Computed values

## cubic Cu [Fm-3m, No. 225], (111) cleavage with S replacing Cu atoms at the fracture plane, S at the cleaved surface after relaxation, S areal density 6.03 nm⁻², i.e. 1 per 3 in-plane primitive cells, uncharged cell, interlayer spacing 2.06 Å at the cut
DFT-r2SCAN results
q$_{Bader}$(S): -0.68 e
shortest sulfur-copper distance: 2.227 Å
S height above the topmost host atom: 0.76 Å

## a single Cu adatom on two layers of pseudomorphic Ru on Pt(111)
transition-state theory on r²SCAN+rVV10 results
remark: not checked against measurements; the added element's arrangement is assumed
jump rate per path along the easiest diffusion direction at 25 °C: 1.4e+10 s⁻¹
jump rate per path along the easiest diffusion direction at 100 °C: 4e+10 s⁻¹

## hafnon (HfO$_{4}$Si), substitutional Ti on the Hf site complexed with substitutional Y on the Hf site, charge -1, atom: O with 1 Si at 1.61 Å, 1 Ti at 2.09 Å and 1 Y at 2.22 Å, 2.1 Å from the defect
DFT-r2SCAN results
QTAIM atomic charge of O in the ground state: -1.45 e
O Bader charge variation ΔQ with respect to the perfect lattice: 0.03 e

## 4H-CSi, substitutional Mg on the Si site complexed with substitutional Ti on the Si site, kk configuration on Si sites, total magnetic moment 2 μ_B for q = 0 and 1 μ_B for q = -1
DFT-r2SCAN results
remark: the spin is unsure; such values missed their lab check
relaxation energy in charge state 0, from the equilibrium geometry of charge state -1: 0.21 eV
Huang–Rhys factor for lattice relaxation after the charge-state change -1 → 0, evaluated in charge state 0: 3.0
energy of the effective phonon mode at charge 0, 1D configuration coordinate for the 0/-1 transition: 55 meV
relaxation energy in charge state -1, from the equilibrium geometry of charge state 0: 0.24 eV
Huang–Rhys factor for lattice relaxation after the charge-state change 0 → -1, evaluated in charge state -1: 3.2
energy of the effective phonon mode at charge -1, 1D configuration coordinate for the 0/-1 transition: 62 meV

## Cl/Si$_{0.5}$Ge$_{0.5}$(100)-(2×1) with two Cl per dimer, one on each atom, Hf atom (bonded to 4 N, and to Cl of the surface) of intact adsorbed Hf(NMe2)4, adsorption density 0.82 nm⁻²
r²SCAN ΔSCF on r²SCAN+rVV10 geometries results
remark: not checked against measurements; one random arrangement of the alloy; at best metastable, as a reacted form is lower; less sure for a transition metal in a compound
XPS chemical shift of Hf 4f7/2 with respect to Hf bonded to 4 N in TDMAHf vapor: 0.90 eV
ΔE$_{IS}$(Hf 4f7/2) relative to Hf bonded to 4 N in gaseous Hf(NMe2)4: 2.11 eV
hafnium 4f7/2 core-level shift, final-state component, relative to Hf bonded to 4 N in gaseous TDMAH: -1.21 eV

## cubic BN (F-43m) doped with C on 3.12% of the B sites (2.7×10²¹ cm⁻³), non-SOC calculation, ordered array of charge-neutral dopants, undoped r2SCAN cell parameters, dopant point group 3m
TASK on r²SCAN geometries results
remark: not checked against measurements
computed centroid of the majority-spin C p-derived in-gap level, measured from the valence band maximum: 3.53 eV
computed lower edge of the majority-spin C p in-gap level relative to the valence band maximum: 3.26 eV
computed upper edge of the majority-spin carbon p level in the band gap above the valence-band maximum: 3.65 eV
in-gap C p-level filling (majority spin): 100 %
C character of the majority-spin C p level in the band gap: 45 %

## zinc blende CdTe [F-43m, No. 216], substitutional P on the Te site complexed with H in an interstitial position, charge 0, atom: Te with 4 Cd at 2.77 to 2.87 Å, 3.9 Å from the defect
DFT-r2SCAN results
QTAIM atomic charge of Te in the ground state: -0.59 e
Te Bader charge variation ΔQ with respect to the perfect lattice: 0.01 e

## trigonal S$_{2}$Sn [P-3m1, No. 164], 1T phase, [2-1-10] uniaxial tensile loading, remaining stresses relaxed to zero
r²SCAN+rVV10 results
ρv² of the slowest elastic wave at 15% elongation: 8.0 GPa

## a-InGaZnO$_{4}$ (6.9 OH/nm²), band of the Ga-O stretch of O bonded to Ga and Si (one mode per cell) at the reacting site before the step O-SiH2(NEt2)* + H2O → O-SiH2(OH)* + HNEt2 (earlier: SiH2(NEt2)2 binds at O-H and loses NEt2 as HNEt2), supercell cross-section 1.2 nm²
rev-vdW-DF2 results
remark: one small patch, and a learned potential made the glass
mean internuclear distance r of the bonds taking part in the stretch: 1.817 Å

## α-quartz SiO2(0001) with 9.7 geminal silanols per nm², then modified (added HCl: 4.2 per nm²), recoil ejection of H2O from the surface, kick along the outward normal to the group H2O as a whole, which has 1 O-Si bond to the surface and whose O lies 3.30 Å below the highest atom, 1.44 nm² cell at 0 K, one trajectory after a recoil of 7.016 eV
r²SCAN molecular dynamics results
remark: may be off, as the trajectory didn't conserve energy well
attractive force drawing H$_{2}$O back to the surface after 6.47 fs: 6.25 eV/Å
attractive force drawing H$_{2}$O back to the surface after 14.95 fs: 5.64 eV/Å
attractive force drawing H$_{2}$O back to the surface after 33.98 fs: 1.59 eV/Å
attractive force drawing H$_{2}$O back to the surface after 121.77 fs: -0.31 eV/Å
attractive force drawing H$_{2}$O back to the surface after 147.99 fs: 0.03 eV/Å
attractive force drawing H$_{2}$O back to the surface after 173.53 fs: -0.11 eV/Å

## ZrO$_{2}$:(V,N) in the polar Pca2₁ phase, 3.12% cation-site V and 1.56% anion-site N, fully relaxed, one Zr$_{31}$VO$_{63}$N SQS, lowest unconstrained polarization switching pathway found for 32 f.u.
r²SCAN+rVV10 results
remark: not checked against measurements
transition-state energy for polarization switching, relative to the initial polar state: 29.6 meV per formula unit

## rutile O$_{2}$Sn [P4$_{2}$/mnm, No. 136], O interstitial, spin magnetic moments of 1 and 0 μB in charge states +1 and 0, respectively
DFT-r2SCAN results
remark: one charge would lose its carrier to a band; from an extrapolated curve; such values missed their lab check
relaxation energy in charge state +1, from the equilibrium geometry of charge state 0: 1.19 eV
Huang–Rhys factor for lattice relaxation after the charge-state change 0 → +1, evaluated in charge state +1: 49